Simulation summary

According to PBEsol+D3, Ga-site Si in trigonal GaIn3TeSe3 (P3m1) (substitution level 1/4) (remark: doubtful: it includes the strain energy of another functional's geometry) has a ΔE_sub of 1.39 eV.
According to PBEsol, Hf substituting for W in NbWCN (Pmm2) (under -4.5% of biaxial strain in the (010) plane (on the ordered crystal's own axes), 1 in 8) (remark: doubtful) has a ΔE_sub of -0.63 eV.
According to PBE, Cl substituting for C in TiTaC2 (R-3m) (1 in 14) has a ΔE_sub of 2.05 eV.
At the PBEsol level, Si-site Ga (site 2 of 2) in tetragonal ZrHfSi2O8 (I-4m2) (substitution level 1/6) shows a ΔE_sub of 6.09 eV.
According to AM05, Mg-site Pb in hexagonal Ga3Mg (P63/mmc) (substitution level 1/6) (remark: doubtful: it includes the strain energy of another functional's geometry) has a ΔE_sub of 1.12 eV.
According to PET-OMat-S (machine-learned potential), Ga substituting for Sn (3-fold site) in Sn4As3 (R-3m) (1 in 16) has a ΔE_sub of 0.22 eV.
According to PBE, Co-site Mn in trigonal Ni2CoSi6 (P-3m1) (substitution level 1/4) (remark: doubtful) has a ΔE_sub of 0.81 eV.
At the PBE level, P-site Te in wurtzite AlP (substitution level 1/18) (remark: doubtful) shows a ΔE_sub of 1.69 eV.
At the PBE+D3(BJ) level, W-site vanadium (site 1 of 4) in trigonal WSeTe (P3m1) (substitution level 1/12) shows a ΔE_sub of -0.40 eV.
According to MACE-MPA-0+D3(BJ) (machine-learned potential), S-site Bi (3-fold site) in monoclinic Sb2S3 (C2/m) (substitution level 1/18) has a ΔE_sub of 0.88 eV.
According to r2SCAN+rVV10, Y-site La in cubic YSb (F-43m) (substitution level 1/16) (remark: doubtful: it includes the strain energy of another functional's geometry) has a ΔE_sub of -0.17 eV.
At the PBE+D3(BJ) level, Ga substituting for W in NbWSe4 (P-6m2) (1 in 4) shows a ΔE_sub of 3.31 eV.
According to vdW-DF-cx, Si-site Al in monoclinic ScYSi2O7 (C2) (substitution level 1/6) (remark: doubtful: it includes the strain energy of another functional's geometry) has a ΔE_sub of 2.33 eV.
According to PBEsol, N substituting for O in IrO2 (P42/mnm) (1 in 16) has a ΔE_sub of 1.65 eV.
According to PET-OMat-S (machine-learned potential), Si-site In in tetragonal Zn2SiGeAs4 (I-4) (substitution level 1/4) has a ΔE_sub of 0.30 eV.
At the PET-OMAD-S (machine-learned potential) level, Ge substituting for Si (site 1 of 3) in HfZrCu2Si4 (P4mm) (1 in 16) shows a ΔE_sub of 0.18 eV.
According to PBE, Fe-site Zr in a sheet of FeCl3 (substitution level 1/8) (remark: doubtful) has a ΔE_sub of -5.76 eV.
At the PBEsol level, Pd-site Cu in monoclinic ZnPdP4 (Pc) (substitution level 1/4) shows a ΔE_sub of 1.37 eV.
At the r2SCAN level, Cl substituting for C in Zr2CSn MAX phase (P63/mmc) (1 in 8) shows a ΔE_sub of 1.60 eV.
According to r2SCAN+SOC, Bi substituting for Zn in ZnSnAs2 (P-4m2) (1 in 8) (remark: doubtful: it includes the strain energy of another functional's geometry) has a ΔE_sub of 2.61 eV.
According to PET-OMat-S+D3(BJ) (machine-learned potential), Zn-site In (site 1 of 4) in trigonal Zn2Hg2S3Se (P3m1) (substitution level 1/12) has a ΔE_sub of 0.42 eV.
At the PBEsol level, Y-site La in cubic YB6 (Pm-3m) (substitution level 1/8) shows a ΔE_sub of -1.13 eV.
At the MACE-MPA-0 (machine-learned potential) level, Co-site Pt in CoP3 skutterudite (substitution level 1/8) shows a ΔE_sub of 0.12 eV.
At the PBEsol level, O-site Cl (next to 2 Ir and 1 Ru) in orthorhombic IrRuO4 (Cmmm) (in-plane biaxial strain of -1.5%, (100)-oriented ({110} in the tetragonal setting), 1 of 16 sites doped) shows a ΔE_sub of 2.99 eV.